Computed values

Ir4 La1 Zn8 (C2/m, #12) was studied in vdW-DF-C09, where its density of states within about 0.4 eV of the Fermi energy equals 0.405 states/eV per atom. Within HSE06, a neutral In vacancy defect (Vac_In) (site 5 of 8) in ordered InP0.125As0.375Sb0.5 (Pm, #6) (32-atom cell, from the pure elements) (remark: doubtful: it includes the strain energy of another functional's geometry) is found to have a ΔEf of 3.02 eV. Al5 Cu1 Ru4(101) (P4/m, #83) (11.0 Å film) was studied in HSE06, where its vacuum work function equals 4.14 eV. Within r²SCAN, ordered Hf0.5Zr0.5NbSn(100) (I4mm, #107) (8.0 Å film) is found to have a density of states within about 0.2 eV of the Fermi energy of 1.126 states/eV per atom. Within HSE06, Al2 In6 O8 Pt1 (Fm-3m, #225) is found to have a density ρ of 7.213 g/cm³, a ⟨dNN⟩ of 2.018 Å, a length of lattice vector a of 9.938 Å and a mean interatomic distance between aluminum and its 4 nearest neighbouring atoms of 1.818 Å. Within r²SCAN, the (10-10) surface of Mn2ZnC (P63/mmc) (12.2 Å film) is found to have a ⟨dNN⟩ of 2.129 Å, an extent of the slab's atomic coordinates along the surface normal of 11.48 Å and a shortest interatomic distance of 1.953 Å. Li2 Se2 Sr1 (P-3m1, #164) was studied in SG4 (remark: without LO-TO splitting), where its top zone-centre optical mode equals 351 1/cm. Within HSE06, Ge1 Pt3 Si2 Ti3 (Imm2, #44) is found to have a calculated maximum bandgap in the neighbourhood of the Fermi energy of 1.669 eV and a calculated energy of the lowest unoccupied state relative to the highest occupied state of 1.669 eV. A Cr-on-Ti substitution (Cr_Ti) (15-fold site) in hexagonal Ti5Si3 (1 in 20) was studied in HSE12s, where its density of states within about 0.4 eV of the Fermi energy equals 0.417 states/eV per atom, its degree of spin polarisation around EF equals 3.59 % and its largest local spin magnetic moment μ_spin equals 3.537 μB. Bi substituting for Cd (next to 2 S and 2 Se) in Cd4S3Se (P-4m2) (1 in 16) was studied in PBEsol, where its calculated maximum bandgap in the neighbourhood of the Fermi energy equals 0.867 eV and its calculated energy of the lowest unoccupied state relative to the highest occupied state equals 0.000 eV. Within PBEsol, a Zn-on-Na substitution (Zn_Na) (site 1 of 2) in Cl6 Na2 Sn1 Sr1 (R3, #146) (1 in 8) is found to have a substitution energy E_sub of 3.68 eV. Within PBEsol, Lu2 Mg1 O6 Ti1 (P2_1/c, #14) is found to have a formation energy from the elements of -3.33 eV atom⁻¹. Within PBEsol, a neutral Pd-on-Ca antisite defect (Pd_Ca) (14-fold site) in Ca3 Pd2 (R-3, #148) (30-atom cell, Ca-rich) is found to have a ΔEf of 1.95 eV. A Mn-on-Cr substitution (Mn_Cr) in Cr2 Pt9 Ti1 (P4/mmm, #123) (1 in 8) was studied in r²SCAN, where its density of states within about 0.4 eV of the Fermi energy equals 0.829 states/eV per atom, its degree of spin polarisation around EF equals 42.43 %, its net magnetic moment of the simulation cell (spin only) equals 25.74 μB and its largest local spin magnetic moment μ_spin equals 4.204 μB. A Li-on-Ga substitution (Li_Ga) (site 1 of 2) in Ga3 Mg1 (I4/mmm, #139) (6.67% Li) was studied in r2SCAN+D4, where its density of states within about 0.4 eV of the Fermi energy equals 0.332 states/eV per atom. A neutral Os vacancy in Rb2OsO2F4 (C2/m) (36-atom cell) was studied in SOGGA (remark: doubtful: the moment doesn't fit the electron count, so bands are partly filled on this k-mesh), where its net magnetic moment of the simulation cell (spin only) equals 0.998 μB and its largest local spin magnetic moment μ_spin equals 0.392 μB. Within HSE06+D3(BJ), As substituting for O in AgNCO (P21/m) (1 in 8) is found to have a calculated maximum bandgap in the neighbourhood of the Fermi energy of 1.950 eV, a calculated energy of the lowest unoccupied state relative to the highest occupied state of 0.950 eV, a net magnetic moment of the simulation cell (spin only) of 1 μB and a largest local spin magnetic moment μ_spin of 0.286 μB. Within PBEsol, a Cu-on-Ni substitution (Cu_Ni) (4-fold site) in Ga4 Ir1 Ni3 Y2 (C222, #21) (1 in 9) is found to have a density of states within about 0.4 eV of the Fermi energy of 0.601 states/eV per atom. The (001) surface of AuBiTe (P213) (3.4 Å film) was studied in HSE06, where its EA equals 4.29 eV. Within r²SCAN, Y2Pt4Al3Ge (P-4m2) is found to have a density of states within about 0.4 eV of the Fermi energy of 0.413 states/eV per atom. In1 Ir1 Y2(110) (P4/mmm, #123) (4.9 Å film) was studied in PBEsol, where its vacuum work function equals 3.36 eV. Within mBEEF, Pb substituting for Si (site 2 of 3) in La2Pt3SnSi4 (C222) (1 in 12) is found to have a density of states within about 0.4 eV of the Fermi energy of 0.326 states/eV per atom. Within SG4, Ba1 Si1 Sr1(100) (Pnma, #62) (12.6 Å film) (remark: doubtful: it includes the strain energy of another functional's geometry) is found to have a specific surface energy of 0.58 J/m2. Within PET-OMat-S (machine-learned potential), B1 Mg2 Pd5 Pt1 (I4mm, #107) is found to have a formation energy from the elements of -0.64 eV atom⁻¹. Li4CdN2 (C2/m) was studied in PBEsol, where its strong-absorption onset (α = 10 μm⁻¹) equals 1.965 eV, its R at 589 nm equals 32.65 %, its index of refraction at 589 nm equals 3.509, its extinction coefficient at 589 nm equals 0.714, its index of refraction at 193 nm equals 1.520 and its extinction coefficient at 193 nm equals 1.228. ordered In0.5Al0.5Sb (P-4m2, #115) was studied in PBEsol, where its calculated lowest direct bandgap equals 0.452 eV. Within mBEEF, Ga1 In2 P1 Sb2(100) (I-4m2, #119) (8.7 Å film) is found to have an EA of 4.14 eV. The (100) surface of LaNiRuGe2 (I-4m2) (12.2 Å film) was studied in PBEsol, where its density of states within about 0.2 eV of the Fermi energy equals 0.508 states/eV per atom. Within r2SCAN+D3(BJ), a neutral H vacancy defect (Vac_H) in Ca5 H1 P3 (P6_3/mcm, #193) (36-atom cell, from the pure elements) is found to have a ΔEf of 1.33 eV. Within HSE06, Cu3AgCd2I8 (C2) is found to have a hole eff. mass (directional harmonic avg.) of 0.633 m0 and a ΔH_mix relative to Ag2CdI4 (I-42m) and Cu2CdI4 (I-42m) of 2.331 meV/atom. A C-on-N substitution (C_N) (7-fold site) in Li4 N6 Si2 Sr3 (C2/m, #12) (1 in 18) was studied in HSE06 (remark: doubtful), where its calculated maximum bandgap in the neighbourhood of the Fermi energy equals 1.512 eV. A neutral S vacancy (site 1 of 3) in BeLa3CrS7 (P63) (24-atom cell) was studied in PBEsol (remark: not the ground state; doubtful: the moment doesn't fit the electron count, so bands are partly filled on this k-mesh), where its net magnetic moment of the simulation cell (spin only) equals 7.5 μB and its largest local spin magnetic moment μ_spin equals 3.112 μB.